Computed values

DFT (r2SCAN) predicts that a neutral H_i center in dhcp aluminium (supercell of 48 atoms) has a density of states within about 0.4 eV of the Fermi level of 0.332 states/eV per atom. DFT-LDA gives Ti2HfCN2 in No. 164 a volume of 10 Å³ per atom. PW91 predicts that a neutral S_Ta center in a sheet of ZrTaS4 (supercell of 36 atoms) has a work function of 5.3 eV. DFT (PBEsol) gives Si5C in No. 44 a volume of 16 Å³ per atom.